Crystal  Space group  System  Functional  Calculated E_gap [eV]
ordered Zr0.5Hf0.5O2  P-4m2  ε_biax = -1% in the (001) plane  GW (G0W0 from PBEsol)  6.05
BaPbZr2O6  Pmm2  +3% biaxial strain parallel to (100), zero out-of-plane strain  PBEsol  3.32